Simulation summary

When AlCl2 on the mixed aluminum/cobalt-terminated CoAl (110) surface is calculated with rev-vdW-DF2, the net Bader charge of the adsorbate is 0.41 e, the work function change upon adsorption at one adsorbate per 0.91 nm² is 0.45 eV and the highest-frequency harmonic mode of the adsorbate is 537 cm^-1.
When Ga-site Be neighboring a Ga vacancy defect in beta-Ga$_2$O$_3$ (minimum-energy geometry along the jump path) is calculated with DFT-HSE06 (remark: the pair may not be bound; a rival form or path lies close; not checked against measurements), the lowest principal value of the defect elastic dipole, q = -4, Fermi energy at the valence-band maximum (expansion positive) is -4.2 eV, the second-largest principal value of the elastic dipole tensor P$_{ij}$ at q = -4 with the Fermi level at the valence band edge (positive sign for expansion) is -2.4 eV and the P$_{max}$(q = -4, E$_F$ = E$_{VBM}$), largest eigenvalue of the elastic dipole tensor (positive = expansion) is 0.7 eV.
We ran r2SCAN+rVV10 on the reaction HfCp(NMe2)3 → C11H22HfN3* + H* (by C-H scission; HfCp(NMe2)3 = (cyclopentadienyl)tris(dimethylamido)hafnium) at a full inhibitor layer of trichloro(propyl)silane (bound by Si(nPr)Cl3 → SiC3H7* + 3 Cl*; 1.3 per nm²), less one molecule per cell, on W(110) (clean surface) (lateral cell area: 1.48 nm²) (remark: not checked against measurements; the inhibitors move aside, over an unknown barrier) and found that its reaction energy to the adsorbed products, relative to the separated reactants is -4.36 eV.
When an O atom (bonded to 2 Ga and 1 Zn; 2.94 Å from the defect) at an O vacancy holding one H (charge +1; as H on metal; the missing O was bonded to 2 Ga and 1 Zn; nearest metals Ga at 1.9 Å, Zn at 2.7 Å, Ga at 3.1 Å, Zn at 3.2 Å and Ga at 3.3 Å) in reduced-density amorphous InGaZnO$_4$ (ρ = 5.24 g cm⁻³) is calculated with DFT-r2SCAN (remark: not checked against measurements; a learned potential made the glass; without the cell's charged background, about 0.2 eV higher per unit of positive charge; with the core hole its sign may differ), the ΔE$_B$(O 1s, initial state) with respect to the pristine-film O average is 0.30 eV and the O 1s binding energy shift in the initial-state approximation, relative to the same atom without the defect is 0.04 eV.
When a free-standing (001) slab of polar orthorhombic (Pca21) ZrO$_2$ with 12 cation layers (polar c axis, bare surfaces, positive and negative faces defined by the polarization before relaxation) is calculated with r2SCAN+rVV10 (remark: not checked against measurements; the film left that phase as it relaxed, and what it became depends on the search), the mean bond length in cation plane 1 from the P+ surface is 2.082 Å, the mean bond length in cation plane 2 from the P+ surface is 2.124 Å, the mean bond length in cation plane 3 from the P+ surface is 2.129 Å, the mean bond length in cation plane 4 from the P+ surface is 2.128 Å, the mean bond length in cation plane 5 from the P+ surface is 2.128 Å and the mean bond length in cation plane 6 from the P+ surface is 2.128 Å.
We ran rev-vdW-DF2 on gaseous C2H8GeO (SMILES CO[CH2][GeH3]) (from the crystal with space group Pna21, 8 formula units per primitive cell, hypothetical packing copied from the Si analogue) and found that its μ is 1.50 D and its mean r(Ge–C) is 1.971 Å.
When the reaction Ru(dmbd)(CO)3 → Ru(dmbd)(CO)2* + CO (Ru(dmbd)(CO)3 = tricarbonyl(2,3-dimethylbutadiene)ruthenium) on non-crystalline HfO$_2$ with 6.7 surface OH groups per square nanometer (1.19 nm² supercell, gas pressure 10 Pa) is calculated with transition-state theory on HSE06-D3(BJ)//r2SCAN+rVV10 (remark: not checked against measurements; one patch of a glass that a learned potential made; other bonds change too), the log10 of the desorption rate constant of the gaseous product in s⁻¹ at 250 °C is 13.0.
We ran rev-vdW-DF2 on Ta(NH$_2$)I$_3$ adsorbed on (10$\bar{1}$1)-oriented ε-TaN terminated by nitrogen atoms (remark: this method missed its lab check; some starts fell apart, so it may be short-lived) and found that its formation energy relative to Ta(s), HI(g), NH$_3$(g) and H$_2$(g) is -7.55 eV.
We ran CCSD(T)//ωB97X-D3(BJ) on dissociative ionization of gas-phase NHF by electron impact to give NF⁺ + H + 2e⁻ (remark: not checked against measurements) and found that its thermodynamic threshold energy at 0 K is 15.35 eV.
We ran rev-vdW-DF2 on Ti(cyclo[CCHCHCHCH]) adsorbed on N/Ti-terminated TiN(100) and found that its d$_{min}$(Ti–N), adsorbate Ti to surface N is 1.96 Å, its shortest titanium-titanium bond from adsorbate to surface is 2.91 Å, its d$_{min}$(C–Ti), adsorbate C to surface Ti is 2.18 Å, its longest Ti–C bond in the adsorbed species is 2.43 Å and its maximum C-C bond length within the adsorbate is 1.45 Å.
We ran RPBE//rev-vdW-DF2 on NH* dissociation into H* and N* on F-covered Rh(111) (13.9 F atoms nm⁻²) (simulation cell of 1.01 nm² in the surface plane) (remark: an adsorbed atom has sunk below the surface) and found that its reverse activation barrier from the separately adsorbed products is 0.96 eV.
When the reaction O-H* + MoCl5 → O-MoCl4* + HCl at a full inhibitor layer of (dimethylamino)trimethylsilane (bound by SiMe3(NMe2) + H* → SiC3H9* + C2H7N; 2.7 per nm²) on native oxide of tungsten, modeled as amorphous WO$_3$ with 4.1 OH per nm² (1.46 nm² supercell, gas pressure 10 Pa) is calculated with transition-state theory on rev-vdW-DF2//r2SCAN+rVV10 (remark: not checked against measurements; a product has no bond to the surface, and might desorb; a surface atom is drawn up, over an unknown barrier; from a constrained structure, not a true saddle; its electronic state is in doubt; may be too low, as electrons probably enter the slab's coarsely sampled conduction band; one patch of a glass that a learned potential made; the true top may be higher; with estimated vibrations), the log10 of the net turnover frequency in s⁻¹ at 250 °C, neglecting competing reactions is -20.3, the log10 of the net turnover frequency in s⁻¹ at 400 °C, neglecting competing reactions is -15.8 and the log10 of the net turnover frequency in s⁻¹ at 550 °C, neglecting competing reactions is -13.0.
We ran transition-state theory on optB88-vdW//r2SCAN+rVV10 on the reaction GaMe3 → GaMe2* + Me* (GaMe3 = trimethylgallium) at a full inhibitor layer of (dimethylamino)trimethylsilane (bound by SiMe3(NMe2) → SiC5H14N* + ½ H2; 2.0 per nm²) on bare Mo(110) (1.54 nm² cell, gas at 10 Pa) (remark: not checked against measurements; from a constrained structure, not a true saddle; the inhibitors move aside, over an unknown barrier; the top may be a constrained point on the way into the layer; with estimated vibrations) and found that its Arrhenius activation energy referenced to the adsorbed state at 250 °C is 0.13 eV, its log10 of the surface reaction rate constant relative to the adsorbed state, k in s⁻¹, T = 250 °C is 10.8, its base-10 logarithm of the reverse rate coefficient in s⁻¹ at 250 °C is 1.5 and its log10 of the gross forward rate per site in s⁻¹ at 250 °C, not corrected for the reverse reaction is 2.9.
When an atomic S adsorbate on the (100)-oriented surface of Cu (Fm$\bar{3}$m, #225) (unreconstructed vicinal (9 $\bar{1}$ 1) surface, steps along [011], terrace width 11.4 Å, one S per 7.6 Å of step length, S at a step site, bound to 2 step-edge and 2 terrace Cu atoms) is calculated with RPBE on rescaled PBEsol geometries (remark: not checked against measurements), the energy relative to the most stable terrace site is -0.02 eV.
We ran DD-PBE0 on HSE06 geometries on a C interstitial defect in zinc-blende SiGe (F$\bar{4}$3m, #216) (an ordered alloy, charge +1, spin 1/2, about C2v symmetry, nucleus: Si with 4 Ge at 2.39 to 2.40 Å, 9.17 Å from the atom with the most spin, mean of 4 alike) (remark: sensitive to the k-mesh; the isotropic part lacks core polarization) and found that its A$_{iso}$(²⁹Si) is -3.97 MHz and its anisotropic HF interaction constant b for ²⁹Si (defined by A∥ = a + 2b) is -0.39 MHz.
We ran transition-state theory with Eckart tunneling on ωB97M-V//ωB97X-D3(BJ) on the gas-phase reaction Al(CH3CH(CH3)O)(CH3)2 + Si(NH2)4 → Al(NHSi(NH2)3)(CH3CH(CH3)O)(CH3) + CH4 (second reactant: a molecular model of an amino group; surface modeled: silicon nitride) (remark: not checked against measurements) and found that its log10 of the high-pressure-limit rate constant (cm³ molecule⁻¹ s⁻¹) at 100 °C is -18.1, its log10 of the high-pressure-limit rate constant (cm³ molecule⁻¹ s⁻¹) at 200 °C is -17.9, its log10 of the high-pressure-limit rate constant (cm³ molecule⁻¹ s⁻¹) at 300 °C is -17.6 and its log10 of the high-pressure-limit rate constant (cm³ molecule⁻¹ s⁻¹) at 400 °C is -17.4.
We ran HSE06 on r2SCAN geometries on the metal with the most spin at an O vacancy holding one H (charge 0; with one electron trapped on metals) in In-Ga-Zn oxide (amorphous, 5:1:6 metal atomic ratio) (remark: not checked against measurements; a learned potential made the glass; this method's Ga and In couplings were 30 to 70% too small in two measured radicals; the isotropic part lacks core polarization; such forms are almost never the stable ones; some sites may ionize in a larger cell; some sites aren't minima in HSE06) and found that its isotropic ¹¹⁵In hyperfine coupling (mean over 4 sites where that is In) is 3270 MHz, its lowest ¹¹⁵In Fermi contact hyperfine coupling over 4 sites where the metal in question is In is 1974 MHz, its A$_{iso}$(¹¹⁵In) (max. of 4 sites where that metal is In) is 4842 MHz and its scatter (1σ) of the isotropic ¹¹⁵In hyperfine coupling (over 4 sites where that is In) is 1203 MHz.
We ran rev-vdW-DF2 on the reaction Ir(cod)Cp(g) + 1/2 chd(g) → Ir(s) + cod(g) + 1/2 C6H6(g) + CpH(g) (chd: 1,3-cyclohexadiene, cod: 1,5-cyclooctadiene) (remark: this method missed its lab check, putting depositions too far uphill) and found that its ZPE-uncorrected reaction energy (electronic energies only) is -0.24 eV, its free energy of reaction, ΔG$_r$, at 200 °C and a partial pressure of 1 bar for each gas is -1.19 eV, its free energy of reaction, ΔG$_r$, at 300 °C and a partial pressure of 1 bar for each gas is -1.38 eV and its free energy of reaction, ΔG$_r$, at 400 °C and a partial pressure of 1 bar for each gas is -1.56 eV.
When the (100) IrSi surface (Pnma, #62) (outer planes as cut: Si/Si/Ir2/Si at depths of 0.0/0.7/1.8/2.8 Å, axes: 5.6 × 3.3 × 6.3 Å) is calculated with optB88-vdW//rev-vdW-DF2 (remark: not checked against measurements), the γ$_{surf}$ (at mid-range chemical potentials) is 2.3 J/m².
When an isolated pair of neutral V and Xe atoms (lowest electronic state found, relative to the separate atoms) is calculated with scalar-relativistic ωB97M-V (remark: not checked against measurements), the interaction potential at an internuclear distance of 0.7 Å is 649.9 eV, the interaction potential at an internuclear distance of 0.8 Å is 412.6 eV, the interaction potential at an internuclear distance of 0.9 Å is 273.4 eV, the interaction potential at an internuclear distance of 1 Å is 183.0 eV, the interaction potential at an internuclear distance of 1.1 Å is 121.8 eV and the interaction potential at an internuclear distance of 1.2 Å is 82.52 eV.
We ran r2SCAN+rVV10 on polar orthorhombic (Pca21) Hf0.5Zr0.5O2 with Al on 6.25% of the cation sites, Ge on 3.12% of the cation sites and compensating vacancies on 1.56% of the O sites (stress-free, one quasi-random Zr15Hf14Al2GeO63 cell) (remark: not checked against measurements) and found that its calculated band-gap energy (counting any defect levels) is 4.1 eV.
We ran RPBE//rev-vdW-DF2 on loss of one H atom from adsorbed CH$_2$OH to the surface, forming HCHO* and H*, on Si-terminated TiSi$_2$ (C54) (111) (remark: not checked against measurements) and found that its energy change of the surface reaction, each species adsorbed on its own is -0.38 eV.
We ran transition-state theory on optB88-vdW//r2SCAN+rVV10 on dichlorobis(cyclopentadienyl)hafnium adsorbed on methylated a-SiO$_2$ representing SiOCH, with surface densities of 2.8 nm⁻² for Si-CH$_3$ and 1.4 nm⁻² for OH (1.45 nm² supercell, gas pressure 10 Pa) (remark: not checked against measurements; one patch of a glass that a learned potential made; the slab may have a lower form) and found that its log10(θ) at adsorption-desorption equilibrium for the intact molecule, 250 °C, reactions ignored is -4.9.
When the Al vacancy in wurtzite AlN (q = -3) is calculated with HSE06 (partly with r2SCAN force constants) + T-matrix (remark: not checked against measurements; the defect's scattering is probably a little low; a weak resonance can come from the cell's size; a lower structure may have been missed; this charge state may not be the stable one), the frequency of resonant phonon scattering is 3.6 THz.
We ran DFT (LDA) on hafnium-doped wurtzite Al$_{0.67}$Sc$_{0.33}$N (6.25% of the cation sites) with 2.08% compensating cation vacancies (zero stress, single Al$_{28}$Sc$_{16}$Hf$_3$N$_{48}$ SQS, monodomain state) (remark: not checked against measurements) and found that its elastic stiffness constant C$_{11}$ is 287 GPa, its elastic stiffness constant C$_{12}$ is 160 GPa, its elastic stiffness constant C$_{13}$ is 139 GPa, its elastic stiffness constant C$_{33}$ is 165 GPa and its elastic stiffness constant C$_{44}$ is 104 GPa.
We ran ωB97M-V/SMD//B3LYP-D4 on the first intermediate in the cleavage of the Si–Ge bond of the SiGe cluster model SiH$_2$F-GeH$_3$ by OH⁻ in water (3 further explicit waters, etchant at 1 mol/L, associative path; at this point: adduct) and found that its Wiberg bond index of the Si–Ge bond to the leaving group is 0.92, its q$_{IAO}$(central Si) is 0.96 e, its IAO atomic charge on the departing Ge atom is 0.12 e and its WBI(Si–O, new bond) is 0.52.
We ran optB86b-vdW on r2SCAN geometries on vacancy-assisted Pt migration in HfN (Fm$\bar{3}$m, #225) (occupying the Hf lattice site, associated with a missing Hf atom) (remark: the same calculation in r2SCAN missed its lab check) and found that its activation energy of diffusion at a fixed vacancy concentration is 2.90 eV.
We ran r2SCAN-D4/SMD//B3LYP-D4 with no outer waters on the aqueous conversion of [In(C2H3O2)(OH)(H2O)4]⁺ (octahedral, singlet, ligand bound by 1 carboxyl O) to [In(C2H3O2)(OH)(H2O)3]⁺ (octahedral, singlet, ligand bound by 2 carboxyl O) (balanced by liquid water; ligand, in any protonation state: acetate) (remark: not checked against measurements) and found that its standard Gibbs energy difference (products − reactants) at 25 °C is -1.3 kJ mol⁻¹.
We ran DFT-HSE06 on a substitutional Sn impurity neighboring a H interstitial defect in diamond cubic Si (total magnetic moment 0 μB for q = +1 and 1 μB for q = 0, metastable configuration at q = 0) (remark: one charge is never the lowest (negative U); such energies were too low in their lab check) and found that its Franck-Condon photoionization energy for electron release from charge 0 is 0.17 eV, its vertical emission energy for radiative hole capture at charge state 0 is 0.97 eV and its vertical optical ionization energy, hole to the valence band, initial charge state +1 is 1.11 eV.
When the reaction dmpd* → CH3C(CH)CHC(CH2)CH3* + H* on Ru(10-15) (dmpd: 2,4-dimethylpentadienyl) is calculated with RPBE//rev-vdW-DF2 (remark: not checked against measurements), the energy change of the surface reaction, each species adsorbed on its own is 0.62 eV.
When a Si atom (bonded to 4 O at 1.58 to 1.81 Å; 2.8 Å from the defect's centre; 0.4 Å into the amorphous SiO2 from the interface) at an O vacancy (charge +2; 1.7 Å into the amorphous SiO2 from the interface) in a stack of Al$_2$O$_3$ on SiO$_2$ (both amorphous) is calculated with r2SCAN ΔSCF on HSE06 geometries (remark: atoms' shifts narrowly missed their lab check; one small model of the interface; atoms move off their sites; not converged with the cell's size; the frozen core made Si's shifts 12% too large in test molecules), the Si 2p CLS vs. the same atom with the defect absent is 1.49 eV.
When an isolated pair of neutral Os and Pt atoms (lowest electronic state found, head-on collision, by centre-of-mass energy) is calculated with scalar-relativistic LDA (remark: not checked against measurements), the apsis of the collision at 1000 eV is 0.774 Å and the apsis of the collision at 3000 eV is 0.587 Å.